First-principles data

DFT-r2SCAN gives HfMnRh2 in P4/mmm, no. 123 a sizes of spin moments (with spin-orbit coupling, Mn) of 4.14 μB and a sizes of spin moments (with spin-orbit coupling, Rh) of 0.42 μB.
DFT-r2SCAN gives GdReB4 in Pbam, no. 55 a sizes of spin moments (with spin-orbit coupling, Gd) of 6.91 μB.
DFT-r2SCAN gives CdMnSnS4 in Imma, no. 74 a sizes of spin moments (with spin-orbit coupling, Mn) of 4.33 μB.
DFT-r2SCAN gives Fe2Pt3Ag in P4/mmm, no. 123 a sizes of spin moments (with spin-orbit coupling, Fe) of 3.31 μB and a net spin moment (with spin-orbit coupling) of 7.37 μB per formula unit.
DFT-r2SCAN gives Ti3TaMn8 in P3m1, no. 156 a sizes of spin moments (with spin-orbit coupling, Ta) of 0.26 μB.
DFT-r2SCAN predicts that CrMn2Pt9 in P4/mmm, no. 123 has a sizes of spin moments (with spin-orbit coupling, Cr) of 2.99 μB and a sizes of spin moments (with spin-orbit coupling, Mn) of 4.08 μB.
r2SCAN+rVV10 predicts that K3Mg2USe6 in C2/m, no. 12 has a sizes of spin moments (with spin-orbit coupling, U) of 1.22 μB.
DFT-r2SCAN predicts that SrAmO4 in Pbcm, no. 57 has a sizes of spin moments (with spin-orbit coupling, Am) of 2.64 μB, a sizes of spin moments (with spin-orbit coupling, O) of 0.11 μB and a net spin moment (with spin-orbit coupling) of 2.85 μB per formula unit.
DFT-r2SCAN predicts that Li3Mn2NpSe6 in C2/m has a sizes of spin moments (with spin-orbit coupling, Mn) of 4.23 μB, a sizes of spin moments (with spin-orbit coupling, Np) of 2.97 μB and a net spin moment (with spin-orbit coupling) of 11.88 μB per formula unit.
r2SCAN+U+rVV10 gives Tl2Cu2MnBr6 in C2/m, no. 12 a sizes of spin moments (with spin-orbit coupling, Mn) of 4.52 μB.
DFT-r2SCAN gives plutonium(III) oxyfluoride (PuOF) in P4/nmm, no. 129 a sizes of spin moments (with spin-orbit coupling, Pu) of 4.21 μB.
DFT-r2SCAN gives PuCu6Al6 in Immm, no. 71 a sizes of spin moments (with spin-orbit coupling, Pu) of 4.62 μB.
r2SCAN+U gives Cs3Sr2PuO6 in C2/m, no. 12 a sizes of spin moments (with spin-orbit coupling, Pu) of 2.65 μB and a net spin moment (with spin-orbit coupling) of 2.84 μB per formula unit.
DFT-r2SCAN predicts that Ti5CrSb2 in I4/mcm, no. 140 has a sizes of spin moments (with spin-orbit coupling, Cr) of 2.07 μB.
DFT-r2SCAN predicts that Cs2Os2OF10 in P2/c has a sizes of spin moments (with spin-orbit coupling, Os) of 1.14 μB.
DFT-r2SCAN predicts that Hf2TiGa in P4/mmm has a sizes of spin moments (with spin-orbit coupling, Ti) of 0.75 μB.
r2SCAN+rVV10 predicts that CaMn2Bi2 in P-3m1, no. 164 has a sizes of spin moments (with spin-orbit coupling, Mn) of 4.31 μB.
r2SCAN+rVV10 gives LiPuBr6 in C2/m, no. 12 a sizes of spin moments (with spin-orbit coupling, Pu) of 3.24 μB.
r2SCAN+U gives CrCm2SbO7 in Imma, no. 74 a sizes of spin moments (with spin-orbit coupling, Cr) of 2.51 μB, a sizes of spin moments (with spin-orbit coupling, Cm) of 6.10 μB and a net spin moment (with spin-orbit coupling) of 3.00 μB per formula unit.
DFT-r2SCAN gives PaUAs4 in P4mm, no. 99 a sizes of spin moments (with spin-orbit coupling, U) of 1.73 μB.
r2SCAN+U predicts that Sr3Fe2PtO9 in P-3m1, no. 164 has a sizes of spin moments (with spin-orbit coupling, Fe) of 3.70 μB, a sizes of spin moments (with spin-orbit coupling, Pt) of 0.35 μB, a sizes of spin moments (with spin-orbit coupling, O) of 0.11 μB and a net spin moment (with spin-orbit coupling) of 9.60 μB per formula unit.
DFT-r2SCAN predicts that Hf2TiZn in P4/mmm has a sizes of spin moments (with spin-orbit coupling, Ti) of 1.12 μB.
r2SCAN+rVV10 predicts that PuSe2IBr in P-1 has a sizes of spin moments (with spin-orbit coupling, Pu) of 4.09 μB.
r2SCAN+U gives NiSbBO5 in C2/c, no. 15 a sizes of spin moments (with spin-orbit coupling, Ni) of 1.69 μB.
DFT-r2SCAN gives V2Pd9Bi in P4/mmm, no. 123 a sizes of spin moments (with spin-orbit coupling, V) of 1.94 μB.
DFT-r2SCAN gives PuNiIr in Imma a sizes of spin moments (with spin-orbit coupling, Pu) of 4.54 μB, a sizes of spin moments (with spin-orbit coupling, Ni) of 0.34 μB, a sizes of spin moments (with spin-orbit coupling, Ir) of 0.28 μB and a net spin moment (with spin-orbit coupling) of 4.44 μB per formula unit.
DFT-r2SCAN predicts that Ba3PdTe2O9 in P-3m1, no. 164 has a sizes of spin moments (with spin-orbit coupling, Pd) of 0.95 μB.
DFT-r2SCAN predicts that K4BaPu3O12 in Im-3m has a sizes of spin moments (with spin-orbit coupling, Pu) of 1.75 μB and a net spin moment (with spin-orbit coupling) of 5.64 μB per formula unit.
DFT-r2SCAN predicts that Sr2RhIr3As4 in P-4m2, no. 115 has a sizes of spin moments (with spin-orbit coupling, Rh) of 0.20 μB and a net spin moment (with spin-orbit coupling) of 0.34 μB per formula unit.
DFT-r2SCAN gives Sr3GaIrO7 in Cm, no. 8 a sizes of spin moments (with spin-orbit coupling, Ir) of 0.69 μB and a net spin moment (with spin-orbit coupling) of 1.79 μB per formula unit.
r2SCAN+rVV10 gives Ba2Cu2USe5 in C2/m, no. 12 a sizes of spin moments (with spin-orbit coupling, U) of 1.90 μB and a net spin moment (with spin-orbit coupling) of 1.91 μB per formula unit.
r2SCAN+rVV10 predicts that Tl2PuBr6 in P-31m, no. 162 has a sizes of spin moments (with spin-orbit coupling, Pu) of 3.84 μB.